Calculated properties

Calculations on Cs4PbCl6 [R-3c] with r2SCAN+rVV10 and r2SCAN yield an electron Fröhlich coupling constant of 5.63, a Frohlich coupling strength for holes of 14.7 and an effective longitudinal optical phonon frequency of 21 meV.